DFT results

Q: What does rev-vdW-DF2//r2SCAN+rVV10 give for CF2 over fluorinated m-ZrO2(001) (7.5 F_br per nm²) (molecular adsorption, coverage 0.93 nm⁻²) (remark: not checked against measurements)?
A: The adsorbate binding energy E_b (more negative = stronger binding) is -1.18 eV.

Task: estimate the HSE06-D3//r2SCAN+rVV10 result for OH on F/H-terminated AlN(10-10) (one F atop every surface Al, one H atop every surface N) (molecular adsorption, coverage 1.08 nm⁻²) (remark: not checked against measurements; a bond of the surface opens).
Answer: adsorbate binding energy E_b (more negative = stronger binding) -0.50 eV

Q: What does optB88-vdW//rev-vdW-DF2 give for SiH3CH3 adsorbed on the Br-precovered (6.4 nm⁻²), Si-terminated (112) surface of tetragonal WSi2 (supercell area of 1.24 nm²) (remark: the same calculation in rev-vdW-DF2 missed its lab check on clean surfaces; the surface itself rearranges; the layer has a lower arrangement that the search missed)?
A: The adsorption energy ΔE_ads (exothermic negative) is -0.37 eV and the change in adsorption energy relative to the clean surface (positive = weaker binding) is 0.01 eV.

Q: What does optB88-vdW//rev-vdW-DF2 give for iodine adatom on CO-precovered rhodium (111) (9.9 × 10¹⁴ CO per cm²) (supercell area of 1.01 nm²) (remark: the same calculation in rev-vdW-DF2 missed its lab check on clean surfaces)?
A: The adsorption energy ΔE_ads (exothermic negative) is -2.37 eV and the change in adsorption energy relative to the clean surface (positive = weaker binding) is 0.94 eV.

Task: estimate the optB88-vdW//rev-vdW-DF2 result for CH3 adsorbed on Si-terminated PtSi(011) (axes b < a < c) precovered with 3.8 CH3 per nm² (supercell area of 1.58 nm²) (remark: the same calculation in rev-vdW-DF2 missed its lab check on clean surfaces).
Answer: adsorption energy ΔE_ads (exothermic negative) -2.90 eV and change in adsorption energy relative to the clean surface (positive = weaker binding) 0.09 eV

Task: estimate the optB88-vdW//rev-vdW-DF2 result for AlH3(N(CH3)3) adsorbed on Al-terminated RuAl(100) precovered with 7.4 CO per nm² (1.07 nm² cell) (remark: the same calculation in rev-vdW-DF2 missed its lab check on clean surfaces).
Answer: adsorption energy ΔE_ads (exothermic negative) -2.55 eV and change in adsorption energy relative to the clean surface (positive = weaker binding) -0.47 eV

Task: estimate the ωB97M-V//r2SCAN+rVV10 result for SiH2(NEt2)2 adsorbed on hydroxylated wurtzite ZnO(0001), with 5.6 bridging OH per nm² (molecular adsorption, coverage 0.69 nm⁻²) (remark: not checked against measurements; the slab has an unscreened polarization field; a bond of the surface opens).
Answer: adsorbate binding energy E_b (more negative = stronger binding) -1.90 eV

Task: estimate the r2SCAN+rVV10 result for SiH2(NEt2)2 adsorbed on hydroxylated bixbyite In2O3(111), with 3.4 bridging OH per nm² (molecular adsorption, coverage 0.56 nm⁻²) (remark: not checked against measurements; at best metastable, as a reacted form is lower in r2SCAN+rVV10; a bond of the surface opens).
Answer: adsorbate binding energy E_b (more negative = stronger binding) -1.71 eV